Computed values

compound & case & functional & remark & ground-state partial charge on Ir from Bader analysis [e] & final-state partial charge on Ir from Bader analysis, including the charge of the core hole [e] \\
\hline
Ir(111) surface with a 1/4 ML (2×2) oxygen overlayer in fcc hollow sites & surface Ir atom (bonded to H, O and 9 Ir; 1.2 Å below the adsorbate-free surface's top heavy atom) beside reacted B2H6 (split into B2H4 (on Ir and O) and 2 × H (on Ir)), adsorbate coverage of 0.98 per nm² & r2SCAN on r2SCAN+rVV10 geometries & other products may be lower & 0.22 & 0.06 \\